DFT results

DFT (r2SCAN) run on Co2Ni [Cmcm], (110) surface, ending in half a plane of Co over CoNi finished: surface formation energy = 2.72 J/m2